DFT results

Formula, Space group, Case, Functional, Remark, Result
Mg3P2, Pn-3m, -, GGA-PBEsol, -, birefringence (extraordinary less ordinary index) 0.000
LaRu2Si2, "I4/mmm, #139", "neutral ruthenium vacancy (V(Ru)), 25-atom cell", rev-vdW-DF2, -, density of states within about 0.4 eV of the Fermi level 0.547 states/eV per atom
Pb2MoWO8, I-4, -, GGA-PBEsol, -, mean electron effective mass 1.08 m_e
CoTa3S6, "P6322, #182", -, LAK, doubtful: it includes the strain energy of another functional's geometry, formation energy -1.04 eV/atom
AgInTe2, "R-3m, #166", "neutral tellurium antisite on the indium site (Te(In)), 28-atom cell, from the pure elements", PET-OMat-S (machine-learned potential), -, formation energy 0.66 eV
In2AsBi, "P4mm, #99", "2D sheet, 1 layer", PBEsol+D3, doubtful, work function 4.16 eV
GeP, -, "neutral Ge vacancy (site 2 of 3) in a sheet, 36-atom cell, Ge-rich", GGA-PBEsol, doubtful: it includes the strain energy of another functional's geometry, formation energy 4.04 eV
AlGaB2P4, P-42m, -, GGA-PBEsol, -, bulk modulus 116 GPa